First-principles data

Formula; System; Method; Remark; Result
InGaZnO4 in the amorphous state; "Zn atom (bonded to 4 O; 3.62 Å from the defect) at interstitial H (charge -1; as H on metal; nearest metals In at 1.8 Å, In at 1.9 Å, Ga at 3.1 Å, Ga at 3.2 Å and Zn at 3.4 Å)"; r²SCAN; "such values missed their lab check; a learned potential made the glass; usually not the lowest form at this charge; includes a lasting rearrangement of the glass"; "quadrupole coupling C_Q of ⁶⁷Zn 20.3 MHz; field-gradient asymmetry η 0.74"
α-quartz silicon(IV) oxide; H-Hf pair (H_{i}–Hf_{Si}), charge 0, spin 1/2, about C1 symmetry, nucleus: O with 2 Si at 1.61 Å, 2.46 Å from the atom with the most spin; PBEsol on HSE06 geometries; this charge is never the stable one; "isotropic ¹⁷O hyperfine coupling a -16.6 MHz; axial ¹⁷O hyperfine coupling b (A∥ = a + 2b) -3.07 MHz; quadrupole coupling eQVzz/h of ¹⁷O -5.09 MHz; net spin on the atom (in its Voronoi cell) 0.018 electrons"